| Compound | Space group | System | Method | Remark | Surface energy per unit area [J/m^2] |
|---|---|---|---|---|---|
| (101) tetragonal U3Si surface | I4/mcm | 9.7 Å thick | DFT-PBEsol | - | 2.00 |
| (010) monoclinic La3PSe2 surface | C2/m | 19.1 Å thick | hybrid DFT (HSE06) | doubtful: it includes the strain energy of another functional's geometry | 1.23 |
| (100) tetragonal GaNiFeNb surface | I-4m2 | 7.7 Å thick | hybrid DFT (HSE06) | doubtful: it includes the strain energy of another functional's geometry | 2.71 |
| (10-10) hexagonal Ag3Au2La3 surface | P-62m | 19.3 Å thick | hybrid DFT (HSE06) | doubtful: it includes the strain energy of another functional's geometry | 1.09 |
| (10-11) rhombohedral Ti4C surface | R-3m | 10.3 Å thick | PET-OMat-S (machine-learned potential) | - | 1.84 |
| Pd5S2 | C2/c | (001) surface, 13.4 Å film | HSEsol | doubtful: it includes the strain energy of another functional's geometry | 0.92 |
| (001) monoclinic MnSbTe surface | P2_1/c | 8.9 Å thick | DFT-PBEsol | doubtful | 0.72 |
| (10-11) rhombohedral Sn4SbP2 surface | R-3m | 10.5 Å thick | DFT-PBEsol | - | 0.53 |
| (10-10) trigonal CoScCs2Br6 surface | P-3m1 | 19.7 Å thick | DFT-PBEsol | - | 0.10 |
| Cs3AgF4 | Immm | (100) surface, 6.0 Å film | HISS | doubtful: it includes the strain energy of another functional's geometry | 0.32 |
| (101) tetragonal Ba2TeH2 surface | I4/mmm | 12.4 Å thick | PET-OMAD-S (machine-learned potential) | - | 0.48 |
| (100) tetragonal AuRh2Zr2 surface | P4/mbm | 11.0 Å thick | HISS | doubtful: it includes the strain energy of another functional's geometry | 1.92 |